DFT (PBE) predicts that Al2TaSbO8 (Cm) has an effective mass of electrons of 0.57 m0. LAK gives ScSr2TaO6 (Pmm2, No. 25) (remark: doubtful) an effective mass of electrons of 0.60 m0. PBE+D3 gives ordered InSe0.5S0.5 (Pmn2_1, No. 31) (-1.6% biaxial strain in the (001) plane) an effective mass of electrons of 0.27 m0. DFT (PBEsol) gives GaSBr (Pmmn) (remark: doubtful) an effective mass of electrons of 0.64 m0. DFT (PBE) gives ordered ZnScAl0.5Ga0.5O4 (Pm, No. 6) an effective mass of electrons of 0.38 m0. optB88-vdW predicts that ordered W0.25Mo0.75Se2 (Pmm2, No. 25) (+0.75% biaxial strain in the (010) plane) (remark: doubtful) has an effective mass of electrons of 0.90 m0. DFT (PBE) predicts that Sr2ZrPbO6 (P4/mmm, No. 123) (on the lattice of Sr2TiPbO6) has an effective mass of electrons of 0.25 m0. DFT (PBEsol) predicts that a two-dimensional structure of ordered In0.5Ga0.5Se has an effective mass of electrons of 0.15 m0. DFT (PBEsol) gives YInAlN3 (P3m1, No. 156) (-3% biaxial strain in the (0001) plane, other dimensions held) an effective mass of electrons of 0.43 m0. DFT (PBEsol) predicts that Ba2SnTiO6 (P4/mmm, No. 123) (at 2 GPa) (remark: doubtful) has an effective mass of electrons of 0.65 m0. DFT-LDA gives wurtzite zinc(II) oxide (-2% uniaxial strain along [1-100]) an effective mass of electrons of 0.15 m0. In experiments on unstrained ZnO (P63mc), the electron mass is 0.28 m_e (density-of-states). DFT (PBEsol) predicts that Al6TeO12 (R-3, No. 148) has an effective mass of electrons of 0.54 m0. r2SCAN meta-GGA predicts that LaScAl2O6 (Fm-3m, No. 225) has an effective mass of electrons of 0.79 m0. r2SCAN+D3(BJ) gives BaPbF4 (P4/nmm) an effective mass of electrons of 0.60 m0. DFT (PBEsol) gives otavite (cadmium carbonate) (R-3c, No. 167) (+4.5% biaxial strain in the (0001) plane, other dimensions held) an effective mass of electrons of 0.51 m0. DFT (PBEsol) predicts that RbSnF3 (Pm-3m) has an effective mass of electrons of 0.36 m0. DFT (PBEsol) gives Na2Ba2H3F3 (P-4m2, No. 115) (at 12 GPa) an effective mass of electrons of 0.91 m0. rSCAN gives InAl3P4 (P3m1) an effective mass of electrons of 0.38 m0. PBE+D4 gives α-sodium disulfide (-3% uniaxial strain along [1-100], other dimensions held) an effective mass of electrons of 0.38 m0. DFT-LDA gives cubic double perovskite Sr2CdWO6 (at 2 GPa) an effective mass of electrons of 2.10 m0. GLLB-SC predicts that Mg3Al2N4 (C2/c) (+3% biaxial strain in the (100) plane) has an effective mass of electrons of 0.29 m0. r2SCAN meta-GGA gives PbSrTi2O6 (P4/mmm) (remark: doubtful) an effective mass of electrons of 0.66 m0. PBE+D3(BJ) gives ordered W0.75Mo0.25S2 (P-6m2, No. 187) (+2.25% shear strain between [1-100] and [0001]) (remark: doubtful) an effective mass of electrons of 0.56 m0. PBE+D3(BJ) gives AlB7N8 (Cmm2, No. 35) (-1.5% uniaxial strain along [100]) (remark: doubtful) an effective mass of electrons of 0.75 m0.